Computed values

Q: What does PBEsol on r²SCAN geometries give for a chromium atom occupying an aluminum lattice site (Cr_Al) in RuAl in No. 221 (remark: not checked against measurements)?
A: The heat of solution of chromium (references: bulk Cr and bulk Al) is 1.22 eV.

Task: estimate the harmonic transition-state theory on r²SCAN+rVV10//rev-vdW-DF2 result for the elementary step CHNH* + * → HCN* + H* on Pt(111) (remark: the same calculation in rev-vdW-DF2 missed its lab check on barriers).
Answer: log10 k_fwd (s⁻¹) at 200 °C 1.0, log10 k_fwd (s⁻¹) at 300 °C 3.1, log10 k_fwd (s⁻¹) at 400 °C 4.6 and log₁₀(k_−1/s⁻¹), reverse step, per site with θ = 1 for each reacting adsorbate, T = 300 °C 5.3

Task: estimate the r²SCAN ΔSCF on r²SCAN+rVV10 geometries result for a Cl atom (bonded to Si) of intact adsorbed SiMe2Cl2 on bare Ir(111) (coverage 0.98 per nm²) (remark: not checked against measurements; at best metastable, as a reacted form is lower).
Answer: initial-state part of the Cl 2p3/2 shift (relative to Cl bonded to Si in gaseous SiMe2Cl2, after adding the adsorbate-free surface's work function) 0.98 eV

Task: estimate the r²SCAN ΔSCF on HSE06 geometries result for a Ge atom (bonded to 1 O at 1.86 Å, 1 Cl at 2.11 Å and 2 Ge at 2.45 to 2.49 Å; bonded to the added Cl; 0.8 Å into the Ge from the interface) at a Ge dangling bond (backed by two Ge and one O) with added Cl (charge 0; 0.1 Å into the amorphous HfO2 from the interface) in a stack of (001)Ge/HfO₂ structure (remark: atoms' shifts narrowly missed their lab check; one small model of the interface).
Answer: Ge 2p core-level shift relative to the mean binding energy inside defect-free Ge 1.08 eV